- cubic YPb3 [No. 221]: PBEsol+SOC (remark: doubtful) near-Fermi-level density of states (DOS, window half-width ≈ 0.2 eV) 0.578 states/eV per atom, ⟨v_F⟩ 5.066 10⁵ m/s
- trigonal lithium tetraiodoindate [No. 164]: PBE+D3(BJ) mass per unit volume 5.422 g/cm^3, mean nearest-neighbour distance 2.978 Å, a 4.239 Å, c lattice constant 24.78 Å, mean bond length between the Li site and its 6 nearest neighbours 2.903 Å
- rhombohedral HgGeSb2 [No. 160], [0001] axis strained uniaxially by +0.8%: r²SCAN+SOC near-Fermi-level density of states (DOS, window half-width ≈ 0.2 eV) 0.275 states/eV per atom
- cubic IrCoAgAl [No. 216], fixed IrCoNiAl cell: DFT-PBE near-Fermi-level density of states (DOS, window half-width ≈ 0.2 eV) 0.918 states/eV per atom, ⟨v_F⟩ 2.935 10⁵ m/s, spin polarisation of the electronic states near the Fermi level -65.63 %, maximum local spin moment 0.957 Bohr magnetons, Drude plasma energy ħω_p averaged over directions 5.069 eV, (ρλ)_avg over directions 8.876 10⁻¹⁶ Ω m²
- triclinic ScNb2VB4 [No. 1], P1 atomic arrangement with 59% mixed pairs: SevenNet-0 (machine-learned potential) Voigt–Reuss–Hill shear modulus 79.01 GPa, Hill-averaged Young's modulus 209.9 GPa, highest Γ-point phonon frequency of the simulation cell 675.5 cm-1, energy difference ΔE with respect to the Amm2 ordered configuration -0.293 meV atom⁻¹, ν (Hill average) 0.328, longitudinal sound velocity v_l (polycrystalline) 7.195 km s⁻¹
- tetragonal RhCuAl4 [No. 97], [001] axis strained uniaxially by +2%: DFT-PBE (remark: doubtful: the k-mesh, or the interpolation on it, may be too coarse) near-Fermi-level density of states (DOS, window half-width ≈ 0.2 eV) 0.385 states/eV per atom
- Pt2Pd2GeSi3 [Pm]: WC near-Fermi-level density of states (DOS, window half-width ≈ 0.2 eV) 0.245 states/eV per atom
- α-tin: DFT-PBE near-Fermi-level density of states (DOS, window half-width ≈ 0.2 eV) 0.082 states/eV per atom
- trigonal ordered ZnSe0.5Te0.5 [No. 156]: HSEsol computed minimum vertical band gap 1.262 eV [experiment: ZnSe0.5Te0.5 (alloy, F-43m): band gap = 2.12 eV]
- In2GaSb3Te9, freestanding sheet: DFT-PBE (remark: doubtful) ionization potential 4.71 eV
- rhombohedral ordered KCl0.5Br0.5 [No. 166], (0001) in-plane biaxial strain of +1.6%: LDA (VWN) computed minimum vertical band gap 4.058 eV
- orthorhombic ordered Ge0.75Si0.25O2 [No. 65], (001) in-plane biaxial strain of +1%: rigid-ion Morse (force field) average volume per atom 9.3 Å3/atom
- tetragonal ZrNbCN [No. 99], under uniaxial strain of +3% in the [001] direction, other dimensions fixed: MACE-MPA-0 (machine-learned potential) energy difference ΔE with respect to the unstrained lattice 14.31 meV atom⁻¹, uniaxial tensile stress (negative in compression) 11.72 GPa
- rhombohedral ordered Mg0.75Zn0.25O [No. 166]: DFT-PBEsol (remark: without LO-TO splitting) maximum zone-center phonon frequency (no LO-TO splitting) 649 cm-1
- tetragonal K2TaBiS6 [No. 123], fixed K2TaNbS6 cell: DFT-PBEsol (remark: doubtful) near-Fermi-level density of states (DOS, window half-width ≈ 0.2 eV) 0.441 states/eV per atom
- rhombohedral ordered HgSe0.5Te0.5 [No. 166]: DFT (LDA) near-Fermi-level density of states (DOS, window half-width ≈ 0.2 eV) 0.574 states/eV per atom, ⟨v_F⟩ 6.696 10⁵ m/s